Task: estimate the GGA-PBEsol result for Co4Pd3Ni (Amm2) (-3% biaxial strain in the (001) plane, other dimensions held).
Answer: mean nearest-neighbour (NN) spacing 2.442 Å, min. Pd–1NN distance 2.421 Å and first-shell Pd bond distance (max.) 2.765 Å

Task: estimate the GGA-PBEsol result for stannite silver zinc tin sulfide (+2.4% biaxial strain in the (100) plane, other dimensions held).
Answer: mean nearest-neighbour (NN) spacing 2.431 Å, min. Zn–1NN distance 2.381 Å and first-shell Zn bond distance (max.) 2.381 Å

Task: estimate the GGA-PBEsol result for a two-dimensional crystal of Sn$_3$S$_4$Se$_2$ (on the lattice of W3S4Se2).
Answer: mean nearest-neighbour (NN) spacing 2.474 Å, geometric thickness (center to center of the outermost atoms) 6.503 Å and ⟨d$_{NN}$⟩ (Sn site, 6-fold coordination) 2.725 Å

Task: estimate the GGA-PBEsol result for a sheet of MoWS4 (+1.5% biaxial strain in its plane).
Answer: mean nearest-neighbour (NN) spacing 2.403 Å, geometric thickness (center to center of the outermost atoms) 3.094 Å, min. S–1NN distance 2.400 Å and first-shell S bond distance (max.) 2.410 Å

Q: What does GGA-PBE give for Sr2ZrPbO6 (C2/m) (on the lattice of Sr2ZrSnO6)?
A: The mean nearest-neighbour (NN) spacing is 2.152 Å and the ⟨d$_{NN}$⟩ (Pb site, 6-fold coordination) is 2.149 Å.

Q: What does GGA-PBEsol give for CdZnW$_2$O$_8$ (P2, No. 3) (+4.5% shear strain between [001] and [010])?
A: The mean nearest-neighbour (NN) spacing is 1.892 Å, the min. O–1NN distance is 1.798 Å and the first-shell O bond distance (max.) is 2.425 Å.

Task: estimate the GGA-PBEsol result for B2 AlRu (on the lattice of TiRu).
Answer: mean nearest-neighbour (NN) spacing 2.638 Å and ⟨d$_{NN}$⟩ (Al site, 8-fold coordination) 2.638 Å

Q: What does PBE+D3(BJ) give for W2Se3S (Cm) (+3% biaxial strain in the (100) plane, other dimensions held)?
A: The mean nearest-neighbour (NN) spacing is 2.491 Å, the min. Se–1NN distance is 2.551 Å and the first-shell Se bond distance (max.) is 2.567 Å.

Task: estimate the LDA result for NiCu2Li (P4/mmm) (on the lattice of NiCu2Zn).
Answer: mean nearest-neighbour (NN) spacing 2.470 Å and ⟨d$_{NN}$⟩ (Li site, 12-fold coordination) 2.495 Å

Q: What does r2SCAN+D3(BJ) give for ZrNCl (R-3m) (-4.5% biaxial strain in the (0001) plane, other dimensions held)?
A: The mean nearest-neighbour (NN) spacing is 2.270 Å, the min. N–1NN distance is 2.053 Å and the first-shell N bond distance (max.) is 2.246 Å.

Task: estimate the GGA-PBE result for Fe$_3$PtPdNi (Amm2, No. 38) (+1.6% uniaxial strain along [100], other dimensions held).
Answer: mean nearest-neighbour (NN) spacing 2.586 Å, min. Fe–1NN distance 2.539 Å and first-shell Fe bond distance (max.) 2.829 Å

Task: estimate the GGA-PBEsol result for CaNi$_2$Ge$_2$ (I4/mmm, No. 139) (on the lattice of CaNi2Si2).
Answer: mean nearest-neighbour (NN) spacing 2.443 Å and ⟨d$_{NN}$⟩ (Ge site, 5-fold coordination) 2.326 Å

Task: estimate the GGA-PBE result for monoclinic hafnium oxide (P2$_1$/c, No. 14) (+3% biaxial strain in the (100) plane, other dimensions held) (remark: doubtful).
Answer: mean nearest-neighbour (NN) spacing 2.107 Å, min. Hf–1NN distance 2.079 Å and first-shell Hf bond distance (max.) 2.422 Å

Q: What does GGA-PBEsol give for a two-dimensional crystal of Ti$_2$Pt$_2$S$_4$Te$_3$Se (on the lattice of Sn2Pt2S4Te3Se)?
A: The mean nearest-neighbour (NN) spacing is 2.471 Å, the geometric thickness (center to center of the outermost atoms) is 3.437 Å and the ⟨d$_{NN}$⟩ (Ti site, 6-fold coordination) is 2.648 Å.

Q: What does GGA-PBE give for a two-dimensional crystal of BiIn$_2$SbTe$_6$ (+2% uniaxial strain along a shortest lattice vector, other dimensions held)?
A: The mean nearest-neighbour (NN) spacing is 2.988 Å, the geometric thickness (center to center of the outermost atoms) is 7.215 Å, the min. Sb–1NN distance is 2.945 Å and the first-shell Sb bond distance (max.) is 3.279 Å.

Task: estimate the PBE+D3(BJ) result for ReSTe (P63mc) (on the lattice of WSTe).
Answer: mean nearest-neighbour (NN) spacing 2.503 Å and ⟨d$_{NN}$⟩ (Re site, 6-fold coordination) 2.570 Å

Q: What does PBE+D3(BJ) give for 3R-indium monoselenide (+3% uniaxial strain along [0001], other dimensions held)?
A: The mean nearest-neighbour (NN) spacing is 2.665 Å, the min. Se–1NN distance is 2.665 Å and the first-shell Se bond distance (max.) is 2.665 Å.

Q: What does r²SCAN give for In$_2$Al$_3$P$_4$As (R3m, No. 160) (on the lattice of Ga2Al3P4As)?
A: The mean nearest-neighbour (NN) spacing is 2.336 Å and the ⟨d$_{NN}$⟩ (In site, 4-fold coordination) is 2.455 Å.

Q: What does r²SCAN give for SnSi$_2$ (I-4m2, No. 119) (+1.6% biaxial strain in the (110) plane, other dimensions held)?
A: The mean nearest-neighbour (NN) spacing is 2.520 Å, the min. Sn–1NN distance is 2.595 Å and the first-shell Sn bond distance (max.) is 2.604 Å.

Q: What does r²SCAN give for Ba$_2$TiPbO$_6$ (Amm2, No. 38) (+3% biaxial strain in the (001) plane, other dimensions held)?
A: The mean nearest-neighbour (NN) spacing is 2.146 Å, the min. Ba–1NN distance is 2.817 Å and the first-shell Ba bond distance (max.) is 3.117 Å.

Q: What does GGA-PBEsol give for Rb$_2$Se$_3$ (Cc, No. 9) (on the lattice of K2Se3)?
A: The mean nearest-neighbour (NN) spacing is 2.778 Å and the Rb-site bond distance averaged over the first neighbor shell is 3.445 Å.

Task: estimate the r²SCAN result for SrPd (Cmcm, No. 63) (on the lattice of SrPb).
Answer: mean nearest-neighbour (NN) spacing 3.002 Å and ⟨d$_{NN}$⟩ (Pd site, 9-fold coordination) 3.374 Å

Task: estimate the GGA-PBEsol result for InHgO (Cmme, No. 67).
Answer: mean nearest-neighbour (NN) spacing 2.292 Å, lattice parameter along the a axis 6.711 Å, lattice parameter b 10.28 Å and lattice constant c 3.449 Å

Task: estimate the GGA-PBE result for ScBi$_2$TiO$_6$ (R3, No. 146) (-4.5% biaxial strain in the (0001) plane, other dimensions held).
Answer: mean nearest-neighbour (NN) spacing 2.050 Å, min. Bi–1NN distance 2.365 Å and first-shell Bi bond distance (max.) 2.545 Å